Simulation summary

crystal, symmetry, case, lab value, theory, remark, result
triclinic ordered Zn₀.₄Cd₀.₆Se₀.₁S₀.₁Te₀.₈, No. 1, (001) plane strained biaxially by -1%, -, DFT (r2SCAN), -, average electron effective mass 0.10 m₀
trigonal LaZrPt₂Ge₂, No. 164, -, -, DFT (LDA), doubtful: it includes the strain energy of another functional's geometry, E_form -1.04 eV atom⁻¹
NbAu6Ag, C2/m, -3.6% uniaxial strain along [001], -, DFT-PBEsol, -, "density of electronic states g(E) within roughly 0.2 eV on either side of the Fermi level 0.462 states/eV per atom; strain energy per atom 4.758 meV/atom; uniaxial stress (+ tensile, − compressive) -2.397 GPa"
trigonal Ni₂PtAl₃, No. 156, (101̄0) plane strained biaxially by +1%, -, r2SCAN+SOC, -, density of electronic states g(E) within roughly 0.2 eV on either side of the Fermi level 0.466 states/eV per atom
Y5ScNi2Zn4, C2/m, "+3% biaxial strain in the (001) plane, other dimensions held", -, hybrid DFT (HSE06), -, density of electronic states g(E) within roughly 0.4 eV on either side of the Fermi level 0.550 states/eV per atom; strain energy per atom 17.90 meV/atom; ⟨σ_∥⟩ (tension positive) 4.247 GPa
tetragonal LaAuAg, No. 107, in the HfAuAg lattice, -, PBEsol+U, -, density of electronic states g(E) within roughly 0.2 eV on either side of the Fermi level 0.421 states/eV per atom; average Fermi velocity 6.744 10⁵ m/s
Al4InP2Sb3, Imm2, "+1.5% uniaxial strain along [001], other dimensions held", -, DFT (r2SCAN), -, "reciprocal of the direction-averaged inverse hole effective mass 0.228 m₀; strain energy per atom 1.770 meV/atom; uniaxial stress (+ tensile, − compressive) 1.423 GPa"
BaAgZn6, P4/mmm, -, -, PET-MAD-S 1.6 (machine-learned potential), doubtful: the cell is unstable against strain in DFT, single-crystal elastic constant C11 89.81 GPa; single-crystal elastic constant C12 18.49 GPa; single-crystal elastic constant C13 40.21 GPa; single-crystal elastic constant C33 76.44 GPa; single-crystal elastic constant C44 -3.06 GPa
cubic V₆NiGa, No. 200, -, -, SevenNet-0 (machine-learned potential), -, bulk elastic modulus 164 GPa
hexagonal SrO, No. 194, -, "SrO (rock-salt, Fm-3m): refractive index 1.87 (at 589 nm)", DFT (r2SCAN), -, lowest photon energy hν with α ≥ 10 μm⁻¹ 4.253 eV; reflectance R at λ = 589 nm 10.77 %; RI at 589 nm 1.977; absorption index k at 589 nm 0.000; RI at 193 nm 1.786; absorption index k at 193 nm 0.942
tetragonal FeCo₂Pd, No. 123, -, -, DFT (r2SCAN), doubtful: it includes the strain energy of another functional's geometry, E_form -0.02 eV atom⁻¹
monoclinic ordered Hf₀.₅Ti₀.₅CrN, No. 6, -, -, DFT (r2SCAN), doubtful, volume per atom 11.8 Å³/atom
rhombohedral YScIn₂N₄, No. 160, (0001) plane strained biaxially by +2%, -, DFT-PBEsol, -, volume per atom 13.0 Å³/atom
hexagonal LaF₃, No. 194, uniaxial [0001] strain of +1%, unstrained LaF3 (P-3c1): refractive index 1.613 (at 435 nm), hybrid DFT (HSE06), -, lowest photon energy hν with α ≥ 10 μm⁻¹ 9.934 eV; reflectance R at λ = 589 nm 5.511 %; RI at 589 nm 1.614; absorption index k at 589 nm 0.000; RI at 193 nm 1.712; absorption index k at 193 nm 0.000
orthorhombic CrWN₂, No. 25, (001) plane strained biaxially by +1.6%, -, DFT (r2SCAN), -, volume per atom 9.4 Å³/atom
rhombohedral ordered Rb₀.₇₅K₀.₂₅InBiH, No. 160, -, -, DFT-PBEsol, -, E_form -0.22 eV atom⁻¹
Cd3Dy, Fm-3m, -, -, BLYP+U+SOC, not the ground state, net magnetic moment μ 1.25 Bohr magnetons per atom
rhombohedral SrCoNi₃O₈, No. 166, -, -, CHGNet 0.3.0 (machine-learned potential), -, single-crystal elastic constant C11 135.2 GPa; single-crystal elastic constant C12 76.69 GPa; single-crystal elastic constant C13 27.66 GPa; single-crystal elastic constant C33 60.40 GPa; single-crystal elastic constant C44 -2.52 GPa
triclinic Ga₂SnSi₃O₁₁, No. 1, in the Al₂SnSi₃O₁₁ lattice, -, r2SCAN+D3(BJ), -, calculated minimum direct band gap 3.183 eV
tetragonal Tl₂TeCl₄I₂, No. 87, -, -, DFT-PBEsol, -, single-crystal elastic constant C13 10.74 GPa; single-crystal elastic constant C33 30.94 GPa; single-crystal elastic constant C44 7.26 GPa; Poisson's ratio ν_H in the Hill approximation 0.296
tetragonal Mn₂IrRh₂PtAl₂, No. 82, -, -, DFT (r2SCAN), -, density of electronic states g(E) within roughly 0.4 eV on either side of the Fermi level 0.229 states/eV per atom; DOS spin polarization near E_F 53.30 %; largest atomic spin magnetic moment 3.916 μ_B; relative energy vs. the P4̄m2 ordering with 100% heteroatomic pairs 13.12 meV/atom
NaCaIrH6, P42/mmc, -, -, MACE-MPA-0 (machine-learned potential), -, E_form -0.61 eV atom⁻¹
monoclinic ordered Rb₀.₅K₀.₅Cu₂Cl₂I, No. 6, -, -, DFT-PBEsol, -, average electron effective mass 0.37 m₀
orthorhombic GeSe, No. 51, -, -, TM, -, density of electronic states g(E) within roughly 0.2 eV on either side of the Fermi level 0.087 states/eV per atom